Computed values

gallium aluminum antimonide GaAl₂Sb₃ (P3m1), (112̄0) slab, t_film = 4.4 Å / HSE06@PBE / calculated smallest direct gap: 1.936 eV
rhombohedral diantimony triselenide, 2D sheet, 3-layer-thick film / HSE06+D3(BJ) / calculated smallest direct gap: 0.382 eV; vs measured: bulk Sb2Se3 (orthorhombic, Pnma): smallest direct gap = 1.17 eV (298 K)
orthorhombic calcium dichloride (010) (Pnnm), t_film = 19.2 Å / HSE06@PBE / calculated smallest direct gap: 6.888 eV; vs measured: bulk CaCl2 (Pnnm): band gap = 10.5 eV (single crystal, XPS and quantum yield)
CdGeCl₆ (R3), 2D sheet, 2-layer-thick film / PBE+D3(BJ) / calculated smallest direct gap: 2.574 eV